Simulation summary

The (0001) surface of TaRu3 (space group R-3m) (8.8 Å film) was studied in r²SCAN, where its average nearest-neighbor distance equals 2.575 Å, its geometric slab thickness excluding atomic radii equals 6.492 Å and its shortest nearest-neighbor distance equals 2.556 Å.

The (100) facet of tetragonal Ni2PSiY (space group I4mm, no. 107) (3.9 Å thick) was studied in MS-B86bl, where its calculated energy band gap equals 0.0 eV.